Computed values

* Al1 Cu1 Mg1 (#63): PBEsol polycrystalline longitudinal sound velocity 6.035 km s⁻¹, speed of sound (shear waves, polycrystal) 3.517 km s⁻¹, θD^el 459.3 K
* ordered Cs0.5Na0.5MgAs0.5P0.5 (#44): PBEsol polycrystalline longitudinal sound velocity 3.509 km s⁻¹, speed of sound (shear waves, polycrystal) 1.981 km s⁻¹, θD^el 217.7 K
* Au4 In1 Sn1 (#65): PBEsol polycrystalline longitudinal sound velocity 3.069 km s⁻¹, speed of sound (shear waves, polycrystal) 1.163 km s⁻¹, θD^el 147.0 K
* VCu3 (Pm-3m): SevenNet-l3i5 (machine-learned potential) polycrystalline longitudinal sound velocity 5.451 km s⁻¹, speed of sound (shear waves, polycrystal) 2.663 km s⁻¹, θD^el 382.4 K